{"formula": "C8H26Al2N4", "sg": "P-1", "case": "at 3 GPa", "xc": "GW (G₀W₀@r²SCAN)", "calculated smallest direct gap [eV]": 6.346}
{"formula": "tetragonal Ti2Pb3O5F4", "sg": "No. 139", "case": "at 4 GPa", "xc": "HSE", "calculated smallest direct gap [eV]": 3.245}
{"formula": "orthorhombic V2MgS4", "sg": "No. 44", "case": "at 4 GPa", "xc": "HSE", "calculated smallest direct gap [eV]": 1.035}
{"formula": "ZrSeTe", "sg": "I212121", "case": "-0.5% uniaxial strain along [010]", "xc": "HSE", "calculated smallest direct gap [eV]": 2.096, "median energy of the optical transitions [eV]": 4.673, "energy relative to the unstrained cell [meV/atom]": 0.057, "uniaxial stress, positive in tension [GPa]": -0.067}